Calculated properties

tetragonal AlPt2 [I4/mmm]
functional: hybrid DFT (HSE06)
calculated energy band gap: 0.00 eV

triclinic C50H48N6O2 [P-1]
functional: PBE0
calculated energy band gap: 1.79 eV

triclinic C4H5N3O2 [P1], under an applied pressure of 1 GPa
functional: HSE12
calculated energy band gap: 3.40 eV

monoclinic V2AgScO7 [C2], uniaxial strain ε = -2.4% along [100]
functional: mBJ
calculated energy band gap: 1.95 eV